Simulation summary

compound & space group & case & functional & remark & result \\
\hline
InGaAlSb$_{3}$ & P3m1 & Zn dopant on an In site (ZnIn), at a (0001) biaxial strain of +1% (ordered structure's axes), site fraction 1/4 & AM05 & - & calculated gap between the highest occupied and lowest unoccupied levels 0.000 eV \\
Cd$_{2}$AsI & R3m & neutral vacancy on the Cd sublattice (VCd) (4-fold site), supercell size: 28 atoms & PBEsol & doubtful: the moment doesn't fit the electron count, so bands are partly filled on this k-mesh & calculated gap between the highest occupied and lowest unoccupied levels 0.000 eV; calculated maximum bandgap in the neighbourhood of the Fermi energy 0.393 eV \\
InGa$_{2}$P$_{3}$ & P6$_{3}$mc & neutral vacancy on the Ga sublattice (VGa) (site 1 of 2), supercell size: 36 atoms & r²SCAN & - & calculated gap between the highest occupied and lowest unoccupied levels 0.000 eV \\
K$_{2}$TaNbO$_{6}$ & P4/mmm & Cl dopant on an O site (ClO) (next to 2 Ta), with 8.33% chlorine & HSE06 & - & calculated gap between the highest occupied and lowest unoccupied levels 0.000 eV \\
In$_{6}$P$_{3}$AsSb$_{2}$ & P3m1 & - & HSE06 & - & calculated gap between the highest occupied and lowest unoccupied levels 0.097 eV \\
CdZnO2 & Cm & - & PBE & - & calculated gap between the highest occupied and lowest unoccupied levels 0.069 eV; calculated maximum bandgap in the neighbourhood of the Fermi energy 0.218 eV \\
SnSi2 & P3m1 & - & PBEsol & - & calculated gap between the highest occupied and lowest unoccupied levels 0.000 eV \\
Au2P3 & C2/m & As substituting for P (3-fold site), 1 in 18 & mBJ & - & calculated gap between the highest occupied and lowest unoccupied levels 0.045 eV \\
In2Ga2Se3Te & P3m1 & Si substituting for Ga (next to 1 In and 3 Se), 1 in 8 & vdW-DF-cx & - & calculated gap between the highest occupied and lowest unoccupied levels 0.000 eV \\
In2Ga2P3As & R3m & - & PBE & - & calculated gap between the highest occupied and lowest unoccupied levels 0.192 eV \\
RhSb$_{3}$ (rhodium triantimonide) & Im$\bar{3}$ & Pb dopant on a Sb site (PbSb), with 8.33% lead & revPBE & - & calculated gap between the highest occupied and lowest unoccupied levels 0.000 eV \\
Ba$_{2}$CoO$_{4}$ & Pnma & Pt dopant on a Co site (PtCo), 1 out of 4 & PBEsol & not the ground state & calculated gap between the highest occupied and lowest unoccupied levels 0.000 eV \\
ordered Sn$_{0.375}$Ge$_{0.625}$ & P3m1 & neutral vacancy on the Sn sublattice (VSn) (site 1 of 3), supercell size: 32 atoms & HSE06 & doubtful: the moment doesn't fit the electron count, so bands are partly filled on this k-mesh & calculated gap between the highest occupied and lowest unoccupied levels 0.000 eV; total spin magnetic moment of the cell 0.981 μB; largest on-site spin moment 0.141 μB \\
In$_{3}$GaSe$_{2}$S$_{2}$ & P3m1 & Ge dopant on an In site (GeIn) (next to 1 Ga and 3 S), with 16.7% germanium & HSE03 & doubtful: the step to a band edge, which was taken from another method's bands, may not hold here & calculated gap between the highest occupied and lowest unoccupied levels 0.000 eV \\
α-germanium & - & substitutional Sn (SnGe), 1 out of 32 & PBE & - & calculated gap between the highest occupied and lowest unoccupied levels 0.000 eV \\
GeSi$_{2}$ & P3m1 & Mg dopant on a Si site (MgSi) (next to 4 Si), 1 out of 16 & PBE & - & calculated gap between the highest occupied and lowest unoccupied levels 0.000 eV \\
Ge$_{13}$Si & R3m & Ga dopant on a Ge site (GaGe) (site 12 of 13), with 2.56% gallium & PBEsol & - & calculated gap between the highest occupied and lowest unoccupied levels 0.000 eV \\
HfSiC$_{2}$ & P1 & B dopant on a C site (BC) (site 6 of 8), 1 out of 16 & PBEsol & doubtful: the moment doesn't fit the electron count, so bands are partly filled on this k-mesh & calculated gap between the highest occupied and lowest unoccupied levels 0.000 eV \\
Bi$_{2}$SbTe$_{3}$ & P3m1 & - & optB88-vdW & - & calculated gap between the highest occupied and lowest unoccupied levels 0.184 eV \\
Mg$_{2}$CdZn$_{3}$O$_{6}$ & P3m1 & neutral Mg interstitial (Mg$_{\mathrm{i}}$), supercell size: 36 atoms & HSE06@PBE & - & calculated gap between the highest occupied and lowest unoccupied levels 0.945 eV \\
HfZrS$_{2}$Se$_{2}$ & P3m1 & As dopant on a S site (AsS) (next to 3 Hf), 1-in-8 doping, with +2.4% equibiaxial strain parallel to (0001) & PBE+D3(BJ) & - & calculated gap between the highest occupied and lowest unoccupied levels 0.000 eV \\
Ba2ZrSnO6 & P4/mmm & Nb substituting for Zr, 1 in 4 & PBEsol & - & calculated gap between the highest occupied and lowest unoccupied levels 0.000 eV \\
GeSb$_{2}$Te$_{4}$ (GST-124) & R3m & Se dopant on a Te site (SeTe) (next to 3 Sb), 1 out of 16 & LAK & - & calculated gap between the highest occupied and lowest unoccupied levels 0.143 eV \\
Li$_{4}$NF & I4$_{1}$/a & C dopant on a N site (CN), 1 out of 8 & PBE0@PBE & - & calculated gap between the highest occupied and lowest unoccupied levels 2.073 eV; total spin magnetic moment of the cell 1 μB; largest on-site spin moment 0.199 μB \\